{"formula": "low-density a-InGaZnO4 (ρ = 5.24 g/cm³)", "case": "O atom (bonded to 2 Ga and 1 Zn; 3.30 Å from the defect) at interstitial H (charge -1; as H on metal; nearest metals Zn at 1.6 Å, In at 2.0 Å, Ga at 2.9 Å, Ga at 3.1 Å and In at 3.3 Å)", "xc": "r2SCAN", "remark": "such values missed their lab check; a learned potential made the glass; usually not the lowest form at this charge", "¹⁷O QCC (C_Q) [MHz]": 5.71, "asymmetry parameter of the nuclear quadrupole interaction": 0.34}